CsNaSe (P-6m2) / PET-OMAD-S (machine-learned potential) / C44: 6.89 GPa / Voigt-Reuss-Hill Poisson ratio ν_VRH: 0.259 / speed of sound (longitudinal, polycrystalline): 2.912 km/s / speed of sound (shear waves, polycrystal): 1.661 km/s / θD^el: 168.4 K
MgTiCu2 (Fm-3m) / r2SCAN / C44: 85.72 GPa / Voigt-Reuss-Hill Poisson ratio ν_VRH: 0.279 / speed of sound (longitudinal, polycrystalline): 5.783 km/s / speed of sound (shear waves, polycrystal): 3.201 km/s / θD^el: 436.6 K